First-principles data

orthorhombic MgCdH<sub>4</sub>F<sub>8</sub> (No. 22)
functional: DFT (r2SCAN)
mean atomic volume: 9.2 A^3/atom

orthorhombic HfNb<sub>2</sub>MoAs<sub>4</sub> (No. 25), constrained to the TaNb<sub>2</sub>MoAs<sub>4</sub> lattice
functional: DFT (r2SCAN)
average nearest-neighbor distance ⟨d<sub>NN</sub>⟩: 2.591 Å
mean Hf-site bond distance (CN = 6): 2.648 Å

tetragonal CuFeBi (No. 129)
functional: DFT (r2SCAN)
lowest ω<sub>opt</sub>(Γ) (< 0 if imaginary): 65.39 cm⁻¹

rhombohedral Ti<sub>2</sub>Mo<sub>2</sub>C<sub>3</sub>N (No. 166)
functional: PBEsol+DMFT
maximum PM-phase persistent d-shell moment: 0.063 Bohr magnetons
maximum instantaneous local moment of a d shell: 1.731 Bohr magnetons
m*/m<sub>band</sub>: 1.100

rhombohedral MgCdSSe (No. 160), -1.5% uniaxial strain parallel to [0001]
functional: hybrid DFT (HSE06)
a-axis lattice constant: 4.199 Å
lattice constant c: 40.32 Å
D<sub>calc</sub>: 4.009 g/cm³
average nearest-neighbor distance ⟨d<sub>NN</sub>⟩: 2.521 Å
minimum distance from Mg to its nearest neighbors: 2.436 Å
distance from magnesium to the furthest atom in its first coordination sphere: 2.561 Å

monoclinic PdNb<sub>2</sub>Se<sub>6</sub> (No. 12)
functional: r2SCAN+D3(BJ)
mean atomic volume: 22.0 A^3/atom

Nb3WFe2 (P4/mmm), spins alternating (100) planes
functional: DFT (PBEsol)
magnetization M: 0.00 μB/atom

rhombohedral In<sub>4</sub>Al<sub>3</sub>As<sub>4</sub>P<sub>3</sub> (No. 160), at 6 GPa
functional: DFT (PBEsol)
harmonic mean of the directional hole effective masses: 0.194 m₀

rhombohedral Sc<sub>2</sub>SSe<sub>2</sub> (No. 160)
functional: r2SCAN+D3(BJ)
harmonic mean of the directional hole effective masses: 0.857 m₀
polycrystalline shear modulus in the Voigt-Reuss-Hill approximation: 23.86 GPa
isotropic Young's modulus in the Voigt–Reuss–Hill (VRH) scheme: 59.48 GPa
second-order elastic constant C<sub>11</sub>: 114.2 GPa
second-order elastic constant C<sub>12</sub>: 29.45 GPa

orthorhombic TaTiPt<sub>10</sub> (No. 47)
functional: SevenNet-0 (machine-learned potential)
ΔH<sub>f</sub>: -0.58 eV atom⁻¹

CdI2-type SiS<sub>2</sub>
functional: HSE06+D3(BJ)
calculated band-gap energy: 2.25 eV

rhombohedral FeNiF<sub>6</sub> (No. 148)
functional: DFT (r2SCAN)
mean atomic volume: 11.6 A^3/atom